{"formula": "Nb2MoSe2Te4", "sg": "P3m1", "case": "selenium-site sulfur (site 1 of 2), site fraction 1/8", "xc": "rVV10", "remark": "doubtful: the cells may differ in a second way, such as a distortion that only some of them made, so their differences needn't come from the stated change", "substitution energy [eV]": -0.3}
{"formula": "Y2Sc4AlN7", "sg": "R-3m", "case": "neutral yttrium antisite on the scandium site (site 1 of 2), supercell size: 42 atoms, reference: pure elements", "xc": "PBEsol", "formation energy E_f [eV]": 0.9}
{"formula": "IrB", "sg": "Pnma", "case": "(010) surface plane, 7.7 Å thick film", "xc": "HSEsol", "E_vac − E_F [eV]": 5.2}
{"formula": "La3Ga3Al", "sg": "P-1", "xc": "LDA", "N(E) within ~0.4 eV of E_F [states/eV per atom]": 0.726}
{"formula": "Ta19MoNb4C12", "sg": "P3m1", "xc": "BEEF-vdW", "N(E) within ~0.4 eV of E_F [states/eV per atom]": 0.323}
{"formula": "HfNiZn11", "sg": "P-1", "case": "neutral zinc-site vacancy (next to 1 Hf, 1 Ni and 12 Zn), supercell size: 26 atoms, reference: pure elements", "xc": "r²SCAN", "formation energy E_f [eV]": 1.1}
{"formula": "Ta3VCu2", "sg": "Amm2", "xc": "BEEF-vdW", "E_form [eV/atom]": 0.1}
{"formula": "AuAgIn", "sg": "I4mm", "case": "(110) surface plane, 4.5 Å thick film", "xc": "OFR2", "E_vac − E_F [eV]": 4.2}
{"formula": "TaNb2Si2", "sg": "P4/mbm", "case": "(101) surface plane, 12.3 Å thick film", "xc": "r²SCAN", "E_vac − E_F [eV]": 3.9}
{"formula": "Ca2Rh3Pt", "sg": "R-3m", "case": "calcium-site strontium, site fraction 1/8", "xc": "PBEsol", "N(E) within ~0.4 eV of E_F [states/eV per atom]": 0.855}
{"formula": "V3W", "sg": "Cmcm", "case": "(001) surface plane, 4.3 Å thick film", "xc": "r²SCAN", "specific surface energy [J/m²]": 2.9}
{"formula": "pyrite-type GeN2", "case": "germanium-site sulfur, site fraction 1/8", "xc": "HSE06", "remark": "doubtful: it includes the strain energy of another functional's geometry", "substitution energy [eV]": 5.3}